Zr-Al compound Zr2Al3 [Fdd2, #43], (311) surface plane by r2SCAN meta-GGA → surface formation energy 1.98 J m-2
PoO2 [Fm-3m, #225] by r2SCAN meta-GGA → modulus of rigidity (G) 83 GPa, modulus of elasticity 217 GPa